Calculated properties

When C14H18Cl2N2Pd (space group P-1) is calculated with r2SCAN+rVV10, the average volume of nitrogen atoms by Bader partitioning is 11.3 Å³, the average volume of hydrogen atoms by Bader partitioning is 6.4 Å³, the average volume of palladium atoms by Bader partitioning is 16.4 Å³, the average volume of carbon atoms by Bader partitioning is 9.6 Å³ and the average volume of chlorine atoms by Bader partitioning is 33.3 Å³.